Calculated properties

PBEsol gives MgTaRuCu (F-43m) a bulk modulus of 177 GPa.